1. orthorhombic Br1 I1 N2 Zr2 in Pmm2: r2SCAN+D3(BJ) lowest zone-centre optic mode frequency (negative when imaginary) 43.65 cm-1
2. tetragonal In1 Ni2 Ta1 in P4/mmm: PET-OMat-S (machine-learned potential) lowest zone-centre optic mode frequency (negative when imaginary) 83.99 cm-1
3. monoclinic As2 La4 Nb1 Te1 in P2/m: GGA-PBEsol lowest zone-centre optic mode frequency (negative when imaginary) -38.44 cm-1
4. tetragonal Co1 Pt3 Si4 Y2 in P-4m2: SevenNet-l3i5 (machine-learned potential) lowest zone-centre optic mode frequency (negative when imaginary) 59.17 cm-1